Calculated properties

crystal  case  functional  remark  common logarithm of the fraction of sites occupied by the intact molecule at equilibrium at 250 °C, disregarding reactions
methylated a-SiO₂ (SiOCH model) with 2.8 Si-CH₃ and 1.4 OH per nm²  bis(2,4-dimethylpentadienyl)ruthenium adsorbed on a full inhibitor layer of bis(dimethylamino)dimethylsilane (bound by SiMe2(NMe2)2 + H* → SiC4H12N* + C2H7N; 0.7 per nm²), lateral cell area 1.45 nm², under 10 Pa of gas  transition-state theory on optB88-vdW//r²SCAN+rVV10  not checked against measurements; one patch of a glass that a learned potential made; the slab may have a lower form; with estimated vibrations  -6.4